According to r2SCAN+U, YAcPuO6 in P-31c has a mean Bader basin volume (Y) of 12.8 Å³, a mean Bader basin volume (Ac) of 23.4 Å³, a mean Bader basin volume (Pu) of 13.9 Å³ and a mean Bader basin volume (O) of 16.5 Å³.
At the r2SCAN+U level, MnCrGeO6 in P42nm shows a mean Bader basin volume (Mn) of 6.6 Å³, a mean Bader basin volume (Cr) of 6.7 Å³, a mean Bader basin volume (Ge) of 6.0 Å³ and a mean Bader basin volume (O) of 10.8 Å³.